Calculations on VP2H8Br6 [I4/m, No. 87] with r2SCAN+rVV10 yield an average Bader charge of V of 1.74 e, an average Bader charge of P of 2.60 e, an average Bader charge of H of -0.47 e and an average Bader charge of Br of -0.53 e.
With r²SCAN, we obtain for barite-type barium selenate an average Bader charge of Ba of 1.72 e, an average Bader charge of Se of 2.95 e and an average Bader charge of O of -1.17 e.
Calculations on Ba2ZnGeN [P21/m, No. 11] with r2SCAN+rVV10 yield an average Bader charge of Ba of 1.30 e, an average Bader charge of Zn of 0.18 e, an average Bader charge of Ge of -1.10 e and an average Bader charge of N of -1.67 e.
With r2SCAN+rVV10, we obtain for rubidium gadolinium iodide (Rb3GdI6) [C2, No. 5] an average Bader charge of Rb of 0.83 e, an average Bader charge of Gd of 1.91 e and an average Bader charge of I of -0.73 e.
With r²SCAN, we obtain for PdPtZnGa [F-43m] an average Bader charge of Pd of -0.39 e, an average Bader charge of Pt of -0.97 e, an average Bader charge of Zn of 0.62 e and an average Bader charge of Ga of 0.74 e.
Calculations on anti-K2NiF4-type Ba4As2O with r2SCAN+rVV10 yield an average Bader charge of Ba of 1.33 e, an average Bader charge of As of -1.92 e and an average Bader charge of O of -1.48 e.
With r²SCAN, we obtain for Cs2Pd(SeO3)2 [C2/m, No. 12] an average Bader charge of Cs of 0.89 e, an average Bader charge of Pd of 0.93 e, an average Bader charge of Se of 1.96 e and an average Bader charge of O of -1.11 e.
Calculations on the Y-Rh-Ga compound YRh2Ga2 [I4/mmm, No. 139] with r²SCAN yield an average Bader charge of Y of 1.82 e, an average Bader charge of Rh of -0.91 e and an average Bader charge of Ga of 0.00 e.
With r²SCAN, we obtain for the Hf-Ga compound Hf3Ga4 [Cmcm, No. 63] an average Bader charge of Hf of 1.34 e and an average Bader charge of Ga of -1.01 e.
Calculations on Ca5Ni2Sb [I4/mcm] with r²SCAN yield an average Bader charge of Ca of 1.26 e, an average Bader charge of Ni of -1.97 e and an average Bader charge of Sb of -2.34 e.
Calculations on hafnium zirconium indium boride (Hf2ZrInB) [P4/mmm, No. 123] with r²SCAN yield an average Bader charge of Hf of 1.29 e, an average Bader charge of Zr of 1.36 e, an average Bader charge of In of -1.50 e and an average Bader charge of B of -2.45 e.
With r2SCAN+rVV10, we obtain for barium silver phosphide (Ba3Ag2P4) [C2/m, No. 12] an average Bader charge of Ba of 1.27 e, an average Bader charge of Ag of -0.18 e and an average Bader charge of P of -0.86 e.
With r²SCAN, we obtain for the Ti-Nb-In-Sn compound Ti2Nb10InSn3 [Pmmm, No. 47] an average Bader charge of Ti of 0.82 e, an average Bader charge of Nb of 0.26 e, an average Bader charge of In of -1.06 e and an average Bader charge of Sn of -1.05 e.
Calculations on the Ti-Nb-Ru compound TiNbRu2 [Fm-3m, No. 225] with r²SCAN yield an average Bader charge of Ti of 1.44 e, an average Bader charge of Nb of 1.14 e and an average Bader charge of Ru of -1.29 e.
With r²SCAN, we obtain for the Cu-Al compound Cu5Al2 [Cccm, No. 66] an average Bader charge of Cu of -0.62 e and an average Bader charge of Al of 1.55 e.
Calculations on the Ba-Ag-In compound BaAg4In [F-43m, No. 216] with r²SCAN yield an average Bader charge of Ba of 1.19 e, an average Bader charge of Ag of -0.27 e and an average Bader charge of In of -0.10 e.
Calculations on the La-Y-Mg compound La2YMg3 [P4/mmm, No. 123] with r²SCAN yield an average Bader charge of La of 0.63 e, an average Bader charge of Y of 0.94 e and an average Bader charge of Mg of -0.73 e.
Calculations on yttrium manganese germanide (Y4MnGe8) [Pmm2, No. 25] with r²SCAN yield an average Bader charge of Y of 1.65 e, an average Bader charge of Mn of 0.17 e and an average Bader charge of Ge of -0.85 e.
Calculations on WMnAs2 [Pmn21] with r²SCAN yield an average Bader charge of W of 0.74 e, an average Bader charge of Mn of 0.80 e and an average Bader charge of As of -0.77 e.
Calculations on chromium cobalt phosphide (Cr2CoP3) [Pm, No. 6] with r²SCAN yield an average Bader charge of Cr of 0.93 e, an average Bader charge of Co of 0.25 e and an average Bader charge of P of -0.70 e.
Calculations on Nb4GaC2Sb [P-6m2] with r²SCAN yield an average Bader charge of Nb of 1.32 e, an average Bader charge of Ga of -0.73 e, an average Bader charge of C of -1.88 e and an average Bader charge of Sb of -0.78 e.
With r²SCAN, we obtain for Ga3O3N [P-6, No. 174] an average Bader charge of Ga of 1.88 e, an average Bader charge of O of -1.33 e and an average Bader charge of N of -1.65 e.
With r²SCAN, we obtain for gadolinium scandium oxide (Gd3Sc5O12) [Ia-3d, No. 230] an average Bader charge of Gd of 2.19 e, an average Bader charge of Sc of 2.03 e and an average Bader charge of O of -1.40 e.
Calculations on cesium neptunium fluoride (CsNp2F8) [C2/m, No. 12] with r2SCAN+U yield an average Bader charge of Cs of 0.94 e, an average Bader charge of Np of 2.66 e and an average Bader charge of F of -0.78 e.
With r²SCAN, we obtain for the La-Mg-Pt-Au compound LaMgPtAu [R3m, No. 160] an average Bader charge of La of 1.61 e, an average Bader charge of Mg of 1.54 e, an average Bader charge of Pt of -1.79 e and an average Bader charge of Au of -1.36 e.
With r²SCAN, we obtain for the Ru-Rh-In compound RuRh3In4 [P4/mmm, No. 123] an average Bader charge of Ru of -0.63 e, an average Bader charge of Rh of -0.68 e and an average Bader charge of In of 0.67 e.
With r²SCAN, we obtain for the Ca-In-Sn compound Ca2In6Sn [P-3m1, No. 164] an average Bader charge of Ca of 1.38 e, an average Bader charge of In of -0.39 e and an average Bader charge of Sn of -0.41 e.
With r²SCAN, we obtain for RhPd6Zn5 [Cmmm] an average Bader charge of Rh of -0.19 e, an average Bader charge of Pd of -0.38 e and an average Bader charge of Zn of 0.50 e.
Calculations on palladium iridium selenide (Pd2IrSe2) [Ibam, No. 72] with r²SCAN yield an average Bader charge of Pd of 0.10 e, an average Bader charge of Ir of -0.03 e and an average Bader charge of Se of -0.08 e.
Calculations on yttrium gallium telluride (Y5Ga2Te) [I4/mcm, No. 140] with r²SCAN yield an average Bader charge of Y of 1.28 e, an average Bader charge of Ga of -2.14 e and an average Bader charge of Te of -1.89 e.
Calculations on barium nickel phosphide (Ba2NiP) [R3m, No. 160] with r2SCAN+rVV10 yield an average Bader charge of Ba of 0.84 e, an average Bader charge of Ni of -0.30 e and an average Bader charge of P of -1.25 e.
With r²SCAN, we obtain for the Au-Sn compound AuSn2 [R-3m, No. 166] an average Bader charge of Au of -0.92 e and an average Bader charge of Sn of 0.46 e.